We ran LDA on a neutral missing O atom (next to 3 Y) in BaO4Y2 (#63) (28 atoms per supercell) and found that its calculated widest gap near the Fermi level is 2.624 eV and its calculated gap between filled and empty levels is 0.000 eV.